First-principles data

crystal, space group, system, method, remark, result
reaction of Ti(N(CH3)2)4 with SiH2Cl2 in the gas phase to give TiH(N(CH3)2)3 and SiHCl2N(CH3)2, -, -, ωB97M-V//ωB97X-D3(BJ), not checked against measurements, "transition-state enthalpy at 298 K (relative to the separated reactants, singlet path, step 1 of 2) -5.0 kJ/mol"
β-Ga2O3, C2/m, "Pb incorporated on the Ga sublattice (PbGa), direction-averaged, octahedral Ga position, defect charge +1, carrier scattering of phonons omitted", r²SCAN + T-matrix and Boltzmann transport, this method missed its lab check on dopants that give free carriers; the defect's scattering is probably a little low, threshold defect concentration (lowering the lattice thermal conductivity at 300 K by 10%) 2.4e+19 cm⁻³; threshold defect concentration (lowering the lattice thermal conductivity at 300 K by 50%) 5.1e+20 cm⁻³
"clean GaN(10-10), with one Mg atom in the nearest like top site that isn't bonded to the site", -, "reaction NH3(g) → NH2* + H* (dissociative adsorption; NH2 goes to the Ga atom and H to the N atom) at two bonded surface atoms (bare Ga and bare N), 1.32 nm² cell", RPBE//r²SCAN+rVV10, r2SCAN+rVV10 missed its lab check on barriers, transition-state energy (relative to the separated reactants) -0.11 eV; reverse barrier 1.72 eV
"alpha-cristobalite SiO2 (101) surface, single silanol coverage 4.9 /nm²", -, "reaction O-Zr(MeCp)2(OMe)* + O3 → O-Zr(MeCp)(OMe)(MeCpO3)* (oxidant's insertion; following O-H* + Zr(MeCp)2Me(OMe) → O-Zr(MeCp)2(OMe)* + CH4; the grafted Zr is bonded to one O of the surface), 1.63 nm² simulation cell", transition-state theory on HSE06-D3(BJ)//r²SCAN+rVV10, not checked against measurements; one determinant describes ozone poorly, "log10 of the rate constant of crossing the barrier in s⁻¹ (from the adsorbed state, 300 °C) 11.9; log10 of the rate constant of crossing the barrier in s⁻¹ (from the adsorbed state, 400 °C) 12.0"
"mixed adlayer of H2S, SH and H on sphalerite-structure ZnS(110), formed by adsorbing one molecule per top-layer Zn and dissociating a third of the molecules", -, "band of the S-H stretch of weakly hydrogen-bonded SH2 bonded to Zn (the 4th highest in wavenumber of 4 such; one mode per cell), slab model with a cell area of 1.2 nm²", DFT (PBEsol), -, harmonic wavenumber 2163 cm-1
"bare NiSi(010), in the setting Pnma, whose b is the shortest axis", -, "C atom (bonded to 3 H and C; one of 4 alike) of intact adsorbed Hf(NEtMe)4, coverage 0.44 per nm²", r²SCAN on r²SCAN+rVV10 geometries, "the thin slab distorts; the surface is metastable, as it has a lower form", Bader charge of C (ground state) 0.06 e; range of the initial-state C 1s shifts over the like atoms (highest less lowest) 0.38 eV
amorphous In-Zn-O with In:Zn = 1:1, -, "O atom (bonded to 3 In; 3.69 Å from the defect) at interstitial H (charge -1; as H on metal; nearest metals In at 1.8 Å, In at 2.7 Å, Zn at 2.9 Å, In at 2.9 Å and Zn at 3.5 Å)", HSE06 on r²SCAN geometries, such values missed their lab check; a learned potential made the glass; the structure isn't a minimum in HSE06; usually not the lowest form at this charge, quadrupole coupling C_Q of ¹⁷O 6.00 MHz
the reaction Cu(cod)* → Cu* + cod* on Al/Cu-terminated η2-CuAl(001) (axes b < c < a), -, "cod: 1,5-cyclooctadiene", harmonic transition-state theory on optB88-vdW//rev-vdW-DF2, the same calculation in rev-vdW-DF2 missed its lab check on barriers, "log10 of the forward rate constant in s⁻¹ (200 °C) 5.7; log10 of the forward rate constant in s⁻¹ (300 °C) 7.0; log10 of the forward rate constant in s⁻¹ (400 °C) 7.9; log10 of the backward rate constant in s⁻¹ (300 °C, per site at unit coverages) 6.0"